Compound, Symmetry, System, Functional, Remark, Result
silylation channel of the gas-phase TiBr4 + SiHCl3 reaction leading to Ti(SiCl3)Br3 + HBr, -, -, ωB97M-V//ωB97X-D3(BJ), not checked against measurements, reaction enthalpy at 298 K 143.2 kJ/mol; Gibbs energy of reaction at 100 °C and 1 bar 148.4 kJ/mol; Gibbs energy of reaction at 200 °C and 1 bar 150.9 kJ/mol; Gibbs energy of reaction at 300 °C and 1 bar 153.5 kJ/mol; Gibbs energy of reaction at 400 °C and 1 bar 156.1 kJ/mol
monoclinic hafnium zirconate (HfZrO4), "Pc, no. 7", "copper atom occupying a hafnium lattice site (CuHf), polar orthorhombic phase, Hf and Zr in alternate (001) planes, charge +2, spin 3/2, about C1 symmetry, nucleus: O with 1 Hf at 2.04 Å, 1 Zr at 2.15 Å and 1 O at 2.31 Å, 2.88 Å from the atom with the most spin", PBEsol on HSE06 geometries, "a lower, rearranged state exists", isotropic ¹⁷O hyperfine coupling a -7.49 MHz; axial ¹⁷O hyperfine coupling b (A∥ = a + 2b) -29.2 MHz; quadrupole coupling eQVzz/h of ¹⁷O -8.82 MHz; net spin on the atom (in its Voronoi cell) 0.573 electrons
"4H-SiC(0001), with one H on each top Si atom", -, "Xe atom (no bond to the surface) of reacted XeF2 (split into Xe (with no bond to the surface), HF (with H from the slab, with no bond to the surface) and F (on Si)), coverage 1.02 per nm²", r2SCAN+rVV10, other products may be lower, height above the adsorbate-free surface's top heavy atom 4.5 Å
"In-Ga-Zn oxide (amorphous, 5:1:6 metal atomic ratio)", -, "In atom (bonded to 5 O and 1 H; to 6 O without the defect; 1.83 Å from the defect) at an O vacancy holding one H (charge -1; as H on metal; the missing O was bonded to 1 In, 1 Ga and 2 Zn; nearest metals Zn at 1.9 Å, Ga at 1.9 Å, In at 2.2 Å, Zn at 2.3 Å and Zn at 3.4 Å)", r2SCAN, "not checked against measurements; a learned potential made the glass; it may ionize in a larger cell; metals trap two of the electrons, and in HSE06 such forms are almost never as stable as charge +1; without the cell's charged background, about 0.2 eV higher per unit of positive charge; with the core hole its sign may differ", initial-state In 1s binding-energy shift (relative to its element's mean in the defect-free film) 0.32 eV; initial-state In 1s binding-energy shift (relative to the same atom without the defect) 0.40 eV
monoclinic hafnium(IV) oxide, -, "defect pair of hydrogen at an interstitial site and hydrogen at an interstitial site (H(i)–H(i)), lowest formation energy configuration for each q", DD-r2SCAN, the pair may not be bound; not checked against measurements, "relaxation volume (charge +2, Fermi level at the valence band top) -0.4 Å³; relaxation volume (charge +2, Fermi level at the conduction band bottom) 2.1 Å³; slope of the formation energy with tensile biaxial strain in the (001) plane (charge +2, Fermi level at the valence band top) -77 meV/%; slope of the formation energy with tensile strain under uniaxial stress along [100] (charge +2, Fermi level at the valence band top) 60 meV/%"
diamond cubic elemental silicon, -, "defect pair of a boron substitutional and a zinc substitutional (BSi–ZnSi), charge 0, spin 1/2, about Cs symmetry, nucleus: Si with 4 Si at 2.35 to 2.36 Å, 3.79 Å from the atom with the most spin, mean of 2 alike", r2SCAN on HSE06 geometries, the ground state is unsure; probably depends on the cell's size, net spin on the atom (in its Voronoi cell) 0.016 electrons
aqueous cleavage of the B-N bond of B(OH)2-NHBH2 (a cluster model of boron nitride) by OH⁻, -, "3 extra explicit H2O, [etchant] = 1 M, associative pathway", r2SCAN-D4/SMD//B3LYP-D4, this method missed its lab check, "Gibbs energy of the reactant complex relative to the separated reactants (25 °C) 0.6 kJ/mol; Gibbs energy of the first transition state relative to the separated reactants (B-O forms and H transfer, 25 °C) 40.0 kJ/mol; Gibbs energy of the intermediate relative to the separated reactants (adduct, 25 °C) -4.7 kJ/mol; Gibbs energy of the second transition state relative to the separated reactants (B-N breaks and H transfer, 25 °C) 65.5 kJ/mol; Gibbs energy of the product complex relative to the separated reactants (25 °C) -38.7 kJ/mol"
fcc copper, -, "copper vacancy (VCu), in the most stable geometry along its diffusion pathway", PBEsol, this method missed its lab check, isotropic principal value of the elastic dipole (positive if it expands the crystal) -4.1 eV
He + Hg system (two neutral atoms in free space), -, "lowest state identified, atoms colliding head-on, vs. initial relative kinetic energy", scalar-relativistic CCSD(T), not checked against measurements, distance of closest approach (at 1 eV) 1.984 Å; distance of closest approach (at 3 eV) 1.616 Å; distance of closest approach (at 10 eV) 1.248 Å; distance of closest approach (at 30 eV) 0.962 Å; distance of closest approach (at 100 eV) 0.689 Å; distance of closest approach (at 300 eV) 0.486 Å
diamond-cubic germanium, -, "carbon substitutional (CGe), uncharged", r2SCAN + T-matrix, not checked against measurements, resonant phonon-scattering frequency 3.8 THz
hexagonal Rh3W, "P63/mmc, no. 194", "(11-20) single crystal, in-plane transport perpendicular to [0001], fully diffuse surface scattering (p = 0)", r2SCAN + a Boltzmann size-effect model, not checked against measurements; its bulk resistivity comes from a calculation that missed its lab check, square-wire resistivity at 295 K (5 nm wide) 44.1 μΩ cm; square-wire resistivity at 295 K (10 nm wide) 34.0 μΩ cm; square-wire resistivity at 295 K (20 nm wide) 28.5 μΩ cm
gas-phase dissociation PMe2(NCO) → PMe(NCO) + CH3, -, -, r2SCAN-D4//ωB97X-D3(BJ), not checked against measurements, bond dissociation energy at 0 K 2.73 eV
hexagonal tungsten monocarbide (WC), "P-6m2, no. 187", 1/3[2-1-10](01-11) slip, r2SCAN, not checked against measurements, unstable stacking fault energy (also relaxed sideways) 2855 mJ/m²; fraction of the slip at the energy's maximum (also relaxed sideways) 0.4
Mn at the (10-11)[1-210] symmetric tilt grain boundary in hcp Ru, -, "substituting for Ru, 2.53 solute atoms per nm²", PBEsol + Landauer transport, the same calculation in r2SCAN missed its lab check on pure metals' clean boundaries; the functionals differ widely on the added resistance; what a magnetic solute adds depends strongly on the functional; the functionals differ on the solute's moment; may not be converged, specific resistance added to the clean boundary's 0.049 fΩ m²; specific resistance 0.333 fΩ m²; mean electron reflection probability 35.0 %; Landauer conductance per area 1.051 ×10¹⁵ S/m²
N on O's site in amorphous In-Ga oxide (In:Ga = 1:2), -, "at an O site originally bonded to Ga at 1.78 Å, In at 2.05 Å, In at 2.12 Å, Fermi level at the conduction band minimum, against ½N2 and ½O2", HISS, "a learned potential made the glass; not checked against measurements, and a related check on crystals missed; one site in one model; includes a lasting rearrangement of the glass", formation energy (charge +1) 7.70 eV
the gas-phase dissociative ionization e⁻ + TaF4(NCO) → TaF3(NCO) + F⁺ + 2 e⁻, -, -, B2GP-PLYP-D3(BJ)//ωB97X-D3(BJ), not checked against measurements, thermochemical threshold energy at 0 K 23.34 eV
gas-phase dissociation YCl3(NCMe) → YCl3 + MeCN, -, NCMe: acetonitrile, r2SCAN-D4//ωB97X-D3(BJ), not checked against measurements, bond dissociation energy at 0 K 1.35 eV
adsorbed B2H6 on hydroxylated hexagonal-phase La2O3(0001) with a hydroxyl density of 10.0 OH nm⁻², -, "adsorbed without dissociation, 0.83/nm²", r2SCAN+rVV10, "one of several forms of this termination; the surface is metastable, as it has a lower form; at best metastable, as a reacted form is lower in r2SCAN+rVV10", net Bader charge on the adsorbate -0.02 e; vacuum level shift on adsorption 0.11 eV
the reactant complex of the gas-phase reaction MoOCl4 + Si(NH2)(OSiH3)3 → MoO(NHSi(OSiH3)3)Cl3 + HCl, -, singlet; second reactant: a molecular model of an amino group on oxide; surface modeled: silicon oxynitride, ωB97X-D3(BJ), -, entropy at 298 K and 1 bar relative to the separated reactants -200.7 J/(mol K); total Hirshfeld charge on the first reactant's atoms 0.00 e
the aqueous cleavage of the Si-O bond of SiH2(SiH3)-OH (a cluster model of silicon) by F⁻, -, "3 further explicit waters, etchant at 1 mol/L, associative path", ωB97M-V/SMD//B3LYP-D4, "this method missed its lab check; rough, as its top isn't a saddle", "Gibbs energy barrier at 25 °C (largest rise from the reactants or any minimum reached first) 83.0 kJ/mol; log10 of the Eyring rate per bond in s⁻¹ (25 °C, 1 mol/L of etchant) -1.7; log10 of the second-order Eyring rate constant per bond in L mol⁻¹ s⁻¹ (25 °C, dilute limit) -1.7"
L10 InMg, -, -, r2SCAN + SOC + Boltzmann transport, the same calculation in r2SCAN missed its lab check, phonon-limited resistivity at 673 K (along a) 12.2 μΩ cm; phonon-limited resistivity at 673 K (along c) 14.7 μΩ cm; phonon-limited resistivity at 673 K (averaged over directions) 12.9 μΩ cm
amorphous InGaZnO4, -, "O atom (bonded to 1 In and 2 Ga; 2.71 Å from the defect) at interstitial H (charge -1; as a hydroxyl; nearest metals Ga at 2.2 Å, Zn at 2.4 Å, Ga at 2.4 Å, In at 2.9 Å and Ga at 3.0 Å)", HSE06 on r2SCAN geometries, "such values missed their lab check; a learned potential made the glass; metals trap two of the electrons, and in HSE06 such forms are almost never as stable as charge +1; includes a lasting rearrangement of the glass", quadrupole coupling C_Q of ¹⁷O 4.49 MHz
transition state of the gas-phase oxygen transfer CuCl + N2O → CuOCl + N2, -, "reaction path with spin multiplicity 3, step 2 of 2", ωB97X-D3(BJ), -, magnitude of the imaginary frequency 537 cm-1; total Hirshfeld charge on the first reactant's atoms 0.33 e; net spin population on the first reactant's atoms 0.86
zinc blende boron nitride, -, "boron-site vacancy (VB), lowest formation energy configuration for each q", r2SCAN, not checked against measurements, "relaxation volume (charge -1, Fermi level at the valence band top) 1.7 Å³; relaxation volume (charge -1, Fermi level at the conduction band bottom) 1.1 Å³; slope of the formation energy with tensile biaxial strain in the (001) plane (charge -1, Fermi level at the valence band top, minimum over orientations) -95 meV/%; slope of the formation energy with tensile biaxial strain in the (001) plane (charge -1, Fermi level at the valence band top, maximum over orientations) -48 meV/%; slope of the formation energy with tensile strain under uniaxial stress along [110] (charge -1, Fermi level at the valence band top, minimum over orientations) -89 meV/%; slope of the formation energy with tensile strain under uniaxial stress along [110] (charge -1, Fermi level at the valence band top, maximum over orientations) -7 meV/%"
"platinum-electrode stack, Pt(111)/a-SiO2/Pt(111), with one oxygen vacancy", -, "in a-SiO2, 10.5 Å from the outermost atomic plane of the electrode at interface 2, coordinated by 2 Si, 9.9×10¹³ cm⁻²", r2SCAN, one site in one model; not checked against measurements, formation energy at the electrode's Fermi level (against O2 molecules) 5.80 eV; scavenging energy to move this site's O into the electrode (negative if favourable) (between the electrode's inner atoms) 6.55 eV; energy to move this site's O to the nearer interface (negative if favourable) 4.49 eV
one adsorbed Mo atom on a (0001)-oriented Ti substrate compressed by 1.5% along both in-plane directions, -, -, transition-state theory on PBEsol, not checked against measurements; a lower route may have been missed; the program warned about an electronic state; functionals disagree on its spin, rate per path of hopping in the easiest direction (25 °C) 2.1e+08 s⁻¹; rate per path of hopping in the easiest direction (100 °C) 1.3e+09 s⁻¹; rate per path of hopping in the easiest direction (250 °C) 1e+10 s⁻¹; rate per path of hopping in the easiest direction (400 °C) 3.2e+10 s⁻¹
"Zn-doped GaAs (F-43m, 6.9×10²⁰ cm⁻³, 3.12% of Ga sites substituted)", -, "without spin-orbit coupling, periodic arrangement of neutral dopant atoms, undoped bulk r2SCAN cell dimensions", HSE06 on r2SCAN geometries, not checked against measurements, "band velocity relative to the undoped band's (corrected for the array's band folding, at the Fermi surface) 1; spectral weight kept by the unfolded band (at the Fermi surface) 96 %; share of the band on Zn (at the Fermi surface) 1.9 %; share of the band on the replaced atom before doping (at the Fermi surface) 0.9 %"
Cu(acac)2 adsorbed on α-cristobalite SiO2(101) with 4.9 single silanols per nm², -, "adsorbed without dissociation, 0.61/nm²", r2SCAN+rVV10, -, deformation energy of the surface 0.40 eV; deformation energy of the adsorbate 0.08 eV; interaction energy of the deformed adsorbate and surface -2.09 eV; nonlocal dispersion term of the adsorption energy -0.65 eV
the gas-phase dissociation HfHF2 → HfHF + F, -, -, ωB97M-V//ωB97X-D3(BJ), not checked against measurements; spin-contaminated, bond dissociation energy at 0 K 6.96 eV
"In-Ga-Zn oxide (amorphous, 5:1:3 metal atomic ratio)", -, "O atom (neighbours In at 2.11 Å (which has 6 O), In at 2.12 Å (6 O), In at 2.21 Å (6 O)), melt-quench model no. 1, without defects, 1 eV smearing, energy calibration from the experimental ZnO peak position", r2SCAN with half a core hole, such values missed their lab check; a learned potential made the glass, onset of the O K-edge absorption (where the cross-section reaches 0.25 Mb) 530.94 eV; centroid of the O K-edge absorption (over 528 to 548 eV) 538.60 eV; peak energy of the O K-edge absorption (1st of 4 peaks) 532.6 eV; peak energy of the O K-edge absorption (2nd of 4 peaks) 539.7 eV; peak energy of the O K-edge absorption (3rd of 4 peaks) 543.6 eV; peak energy of the O K-edge absorption (4th of 4 peaks) 547.1 eV
a-Si3N4 surface bearing 4.3 NH2 groups and 4.3 NH groups per nm², -, "reaction N-H* + Mo(NtBu)2(NMe2)2 → N-Mo(NtBu)2(NMe2)* + HNMe2 (Mo(NtBu)2(NMe2)2 = bis(tert-butylimido)bis(dimethylamido)molybdenum) at a full inhibitor layer of butanal (bound by butanal → C4H8O*; 0.9 per nm²), at a gas pressure of 10 Pa, in a 1.16 nm² simulation cell", transition-state theory on ωB97M-V//r2SCAN+rVV10, not checked against measurements; crowded by its periodic images; its edge-sharing tetrahedra may be unusually reactive; one patch of a glass that a learned potential made; the slab has a lower form; with estimated vibrations, "log10 of the net rate per site in s⁻¹, ignoring competing reactions (150 °C) 0.0; log10 of the net rate per site in s⁻¹, ignoring competing reactions (250 °C) -0.7; log10 of the net rate per site in s⁻¹, ignoring competing reactions (350 °C) -1.3"
"In-Ga-Zn oxide (amorphous, 1:1:4 metal atomic ratio)", -, "O atom (neighbours Zn at 1.93 Å (which has 2 O), Zn at 2.05 Å (4 O), In at 2.14 Å (5 O), In at 2.15 Å (5 O); 3.14 Å from the defect) at an O vacancy (charge 0; the missing O was bonded to 1 In and 3 Zn; nearest metals Zn at 1.5 Å, Zn at 1.7 Å, Zn at 1.8 Å, In at 2.3 Å and Zn at 3.3 Å)", r2SCAN with a full core hole, such values missed their lab check; a learned potential made the glass, shift of the onset of the O K-edge absorption (relative to the same atom without the defect) 0.21 eV; shift of the centroid of the O K-edge absorption (relative to the same atom without the defect) 0.13 eV